Simulation summary

formula, space group, functional, remark, excess enthalpy over a mechanical mixture of P4/mmm Ru₂ZnGe and P4/mmm Fe₂ZnGe [meV atom⁻¹]
tetragonal FeRu₃Zn₂Ge₂, #107, GGA-PBEsol, doubtful: it includes the strain energy of another functional's geometry, 0.611